Calculated properties

Formula & Symmetry & System & Theory & Remark & Result \\
\hline
3C-CSi & - & gallium at the silicon position, 1-in-16 replacement & r2SCAN & doubtful & average nearest-neighbor distance at the 4-coordinate dopant site 2.003 Å \\
wurtzite FLi & - & sulfur at the fluorine position, 1-in-18 replacement & PBEsol & - & net magnetic moment of the simulation cell (spin only) 1 μ_B; max. atomic spin moment m$_{s}$ 0.506 μ_B \\
Sn2GeS3Se3 & P31m & - & PBE+D3(BJ) & - & formation enthalpy -0.36 eV per atom \\
LaPt3Si & Pmm2 & Ge substituting for Si, 1 in 6 & r2SCAN & - & a-axis length 4.139 Å; lattice parameter b 4.148 Å; cell parameter along the c axis 5.489 Å; average nearest-neighbor distance at the 5-coordinate dopant site 2.452 Å; change in cell volume per atom 0.559 % \\